Within HSE06+D3(BJ)//r2SCAN+rVV10, antimony cluster (n = 6) on a bare MgO(100) substrate (best structure from the search, no reaction with the substrate) (remark: the same calculation in r2SCAN+rVV10 missed its lab check) is found to have an Eb/n relative to isolated adatoms (positive = attractive) of 1.69 eV, an Eb/n relative to isolated gas-phase atoms (positive = bound) of 2.58 eV and an energy cost of dividing into two surface-bound clusters with 4 and 2 atoms of 1.14 eV.
Mo_3 cluster on Si(100)-(2×1) with Cl on both dimer atoms, one apiece (putative global minimum, including any reaction with the surface) was studied in rev-vdW-DF2 (remark: the same calculation in r2SCAN+rVV10 missed its lab check; an atom lies within the surface; includes the cost of raising sunken adatoms to the surface; it reacts with the surface, and a lower structure may well be missing), where its Eb/n relative to isolated adatoms (positive = attractive) equals 1.26 eV.
Within r2SCAN+rVV10, Mg_3/1T-HfS2 (monolayer) (best structure from the search, no reaction with the substrate) (remark: this method missed its lab check) is found to have an Eb/n relative to isolated adatoms (positive = attractive) of -0.15 eV, a per-atom energy with the bulk metal as zero of 0.45 eV and an Eb/n relative to isolated gas-phase atoms (positive = bound) of 1.37 eV.
Within PBEsol, Co_3/m-ZrO2(-111) (clean surface) (best structure from the search, no reaction with the substrate) (remark: the same calculation in r2SCAN+rVV10 missed its lab check; rests on an intact structure that is metastable against reacting with the surface) is found to have an Eb/n relative to isolated adatoms (positive = attractive) of 1.46 eV and an energy to remove one atom from the cluster as an isolated adatom of 2.32 eV.
Within r2SCAN+rVV10, antimony cluster (n = 3) on a bare ZrN(100) substrate (best structure from the search, no reaction with the substrate) (remark: this method missed its lab check) is found to have an Eb/n relative to isolated adatoms (positive = attractive) of -0.21 eV and an Eb/n relative to isolated gas-phase atoms (positive = bound) of 3.28 eV.
Within r2SCAN+rVV10, zinc cluster (n = 2) on a bare GaAs(110) substrate (best structure from the search, no reaction with the substrate) (remark: this method missed its lab check) is found to have an Eb/n relative to isolated adatoms (positive = attractive) of -0.05 eV, an energy to remove one atom from the cluster as an isolated adatom of -0.11 eV, a per-atom energy with the bulk metal as zero of 0.72 eV and an Eb/n relative to isolated gas-phase atoms (positive = bound) of 0.97 eV.
Within RPBE, Fe6 cluster on Cu(111) (best structure from the search, no reaction with the substrate) (remark: the same calculation in r2SCAN+rVV10 missed its lab check) is found to have an Eb/n relative to isolated adatoms (positive = attractive) of 0.83 eV, an energy to remove one atom from the cluster as an isolated adatom of 0.98 eV, a per-atom energy with the bulk metal as zero of 1.08 eV, an Eb/n relative to isolated gas-phase atoms (positive = bound) of 3.19 eV, an energy cost of dividing into two surface-bound clusters with 4 and 2 atoms of 1.47 eV and an energy cost of dividing into two surface-bound clusters with 3 and 3 atoms of 1.27 eV.
zinc cluster (n = 4) on a bare NiAl(110) substrate (best structure from the search, no reaction with the substrate) was studied in RPBE (remark: the same calculation in r2SCAN+rVV10 missed its lab check; a larger cell may hold a lower, longer shape), where its Eb/n relative to isolated adatoms (positive = attractive) equals 0.07 eV, its energy to remove one atom from the cluster as an isolated adatom equals 0.06 eV, its per-atom energy with the bulk metal as zero equals 0.01 eV, its Eb/n relative to isolated gas-phase atoms (positive = bound) equals 0.73 eV and its energy cost of dividing into two surface-bound clusters with 2 and 2 atoms equals 0.13 eV.
Within HSE06+D3(BJ)//r2SCAN+rVV10, a 6-atom Sb cluster on α-cristobalite SiO2(101) with 2.4 OSiMe3 and 2.4 OH per nm² (lowest form found, unreacted with the surface) (remark: the same calculation in r2SCAN+rVV10 missed its lab check; an atom lies within the surface; may include a change of the surface itself; includes the cost of raising sunken adatoms to the surface) is found to have an Eb/n relative to isolated adatoms (positive = attractive) of 2.05 eV.
a 6-atom Au cluster on bare RuO2(110) (lowest form found, unreacted with the surface) was studied in RPBE (remark: the same calculation in r2SCAN+rVV10 missed its lab check; the slab's magnetism may be an artefact), where its Eb/n relative to isolated adatoms (positive = attractive) equals 0.79 eV, its energy to remove one atom from the cluster as an isolated adatom equals 1.10 eV, its per-atom energy with the bulk metal as zero equals 0.52 eV, its Eb/n relative to isolated gas-phase atoms (positive = bound) equals 1.93 eV, its energy cost of dividing into two surface-bound clusters with 4 and 2 atoms equals 0.90 eV and its energy cost of dividing into two surface-bound clusters with 3 and 3 atoms equals 0.11 eV.
a 2-atom Sb cluster on Ru(0001), with a quarter layer of O in hcp hollows (2×2) (lowest form found, unreacted with the surface) was studied in PBEsol (remark: the same calculation in r2SCAN+rVV10 missed its lab check; rests on an intact structure that is metastable against reacting with the surface), where its Eb/n relative to isolated adatoms (positive = attractive) equals -0.10 eV, its energy to remove one atom from the cluster as an isolated adatom equals -0.20 eV and its Eb/n relative to isolated gas-phase atoms (positive = bound) equals 4.29 eV.
a 2-atom Ru cluster on bare InP(110) (lowest form found, including any reaction with the surface) was studied in r2SCAN+rVV10 (remark: this method missed its lab check; may include a change of the surface itself; an atom lies within the surface; it reacts with the surface, and a lower structure may well be missing), where its Eb/n relative to isolated adatoms (positive = attractive) equals 0.30 eV.
magnesium cluster (n = 2) on a bare GaN(10-10) substrate (best structure from the search, no reaction with the substrate) was studied in rev-vdW-DF2 (remark: the same calculation in r2SCAN+rVV10 missed its lab check; the intact adatom is only metastable), where its Eb/n relative to isolated adatoms (positive = attractive) equals -0.11 eV and its energy to remove one atom from the cluster as an isolated adatom equals -0.21 eV.
Within RPBE, Sn4 cluster on Rh(111) (best structure from the search, no reaction with the substrate) (remark: the same calculation in r2SCAN+rVV10 missed its lab check; the program warned about an electronic state) is found to have an Eb/n relative to isolated adatoms (positive = attractive) of 0.05 eV, an energy to remove one atom from the cluster as an isolated adatom of 0.05 eV, an Eb/n relative to isolated gas-phase atoms (positive = bound) of 4.12 eV and an energy cost of dividing into two surface-bound clusters with 2 and 2 atoms of 0.03 eV.
Mn_5 cluster on monolayer WS2 (best structure from the search, no reaction with the substrate) was studied in PBEsol (remark: the same calculation in r2SCAN+rVV10 missed its lab check), where its Eb/n relative to isolated adatoms (positive = attractive) equals 1.07 eV and its energy to remove one atom from the cluster as an isolated adatom equals 1.74 eV.
Within PBEsol, Pd_5/θ-TaN(0001):NH (1 ML, on the next N sites) (best structure from the search, no reaction with the substrate) (remark: the same calculation in r2SCAN+rVV10 missed its lab check; an idealized termination) is found to have an Eb/n relative to isolated adatoms (positive = attractive) of 1.18 eV, an energy to remove one atom from the cluster as an isolated adatom of 1.68 eV, a per-atom energy with the bulk metal as zero of 1.95 eV and an Eb/n relative to isolated gas-phase atoms (positive = bound) of 2.49 eV.
Within rev-vdW-DF2, Bi_5 cluster on monolayer MoTe2 (best structure from the search, no reaction with the substrate) (remark: the same calculation in r2SCAN+rVV10 missed its lab check) is found to have an Eb/n relative to isolated adatoms (positive = attractive) of 1.84 eV, an energy to remove one atom from the cluster as an isolated adatom of 1.45 eV, an Eb/n relative to isolated gas-phase atoms (positive = bound) of 2.30 eV and an energy cost of dividing into two surface-bound clusters with 3 and 2 atoms of 2.09 eV.
Ag_6 cluster on monolayer MoSe2 (best structure from the search, no reaction with the substrate) was studied in rev-vdW-DF2 (remark: the same calculation in r2SCAN+rVV10 missed its lab check), where its Eb/n relative to isolated adatoms (positive = attractive) equals 1.04 eV, its energy to remove one atom from the cluster as an isolated adatom equals 1.82 eV, its per-atom energy with the bulk metal as zero equals 1.03 eV, its Eb/n relative to isolated gas-phase atoms (positive = bound) equals 1.74 eV, its energy cost of dividing into two surface-bound clusters with 4 and 2 atoms equals 1.93 eV and its energy cost of dividing into two surface-bound clusters with 3 and 3 atoms equals 2.25 eV.
Within PBEsol, Mo_3 on hydroxylated monoclinic HfO2(-111) (2.3 terminal, 2.3 bridging OH per nm²) (best structure from the search, no reaction with the substrate) (remark: the same calculation in r2SCAN+rVV10 missed its lab check; may include a change of the surface itself; the intact adatom is only metastable; a cluster reacted with the surface in this method) is found to have an Eb/n relative to isolated adatoms (positive = attractive) of 1.91 eV and an energy to remove one atom from the cluster as an isolated adatom of 2.74 eV.
Within r2SCAN+rVV10, cobalt cluster (n = 4) on a bare RuAl(110) substrate (best structure from the search, no reaction with the substrate) (remark: this method missed its lab check; a larger cell may hold a lower, longer shape; the program warned about an electronic state; the slab's magnetism may be an artefact) is found to have an Eb/n relative to isolated adatoms (positive = attractive) of 0.27 eV, an energy to remove one atom from the cluster as an isolated adatom of 0.63 eV, an Eb/n relative to isolated gas-phase atoms (positive = bound) of 4.27 eV and an energy cost of dividing into two surface-bound clusters with 2 and 2 atoms of 1.17 eV.
Within rev-vdW-DF2, Co_3 on clean rutile TiO2(110) (best structure from the search, no reaction with the substrate) (remark: the same calculation in r2SCAN+rVV10 missed its lab check; an atom lies within the surface; the lowest form lies wholly beneath the top layer; another search's cluster is lower in this method; depends on the slab's thickness) is found to have an Eb/n relative to isolated adatoms (positive = attractive) of -0.15 eV, an energy to remove one atom from the cluster as an isolated adatom of -0.21 eV, a per-atom energy with the bulk metal as zero of 2.02 eV and an Eb/n relative to isolated gas-phase atoms (positive = bound) of 3.15 eV.
Within RPBE, a 5-atom Nb cluster on bare Ti-terminated TiN(111) (best structure from the search, no reaction with the substrate) (remark: the same calculation in r2SCAN+rVV10 missed its lab check; the program warned about an electronic state; the slab's magnetism may be an artefact) is found to have an Eb/n relative to isolated adatoms (positive = attractive) of 0.77 eV and an energy to remove one atom from the cluster as an isolated adatom of 0.84 eV.
a 6-atom Pt cluster on β-Si3N4(10-10) with 4.5 NH2 and 4.5 NH per nm² (lowest form found, unreacted with the surface) was studied in HSE06+D3(BJ)//r2SCAN+rVV10 (remark: the same calculation in r2SCAN+rVV10 missed its lab check; an atom lies within the surface; a lower flat form between the capping groups may have been missed; rests on an intact structure that is metastable against reacting with the surface; the flat form isn't level), where its Eb/n relative to isolated adatoms (positive = attractive) equals 1.29 eV.
Within PBEsol, a 6-atom Mo cluster on bare IrO2(110) (lowest form found, unreacted with the surface) (remark: the same calculation in r2SCAN+rVV10 missed its lab check; may include a change of the surface itself; a larger cell may hold a lower, longer shape; rests on an intact structure that is metastable against reacting with the surface; the thin slab distorts) is found to have an Eb/n relative to isolated adatoms (positive = attractive) of 0.54 eV and an energy to remove one atom from the cluster as an isolated adatom of 0.31 eV.
a 5-atom Mn cluster on bare W-terminated WC(0001) (best structure from the search, no reaction with the substrate) was studied in PBEsol (remark: the same calculation in r2SCAN+rVV10 missed its lab check; a cluster changed between flat and heaped in this method), where its Eb/n relative to isolated adatoms (positive = attractive) equals 0.41 eV, its energy to remove one atom from the cluster as an isolated adatom equals 0.70 eV, its Eb/n relative to isolated gas-phase atoms (positive = bound) equals 3.90 eV and its energy cost of dividing into two surface-bound clusters with 3 and 2 atoms equals 0.81 eV.